{"compound": "alpha-quartz SiO2", "space_group": "P3221", "system": "N on O's site next to interstitial F, charge 0, C1 symmetry", "method": "DFT-r2SCAN", "nitrogen–fluorine bond distance in the defect center [Å]": 1.439, "total spin magnetic moment [Bohr magnetons]": 0}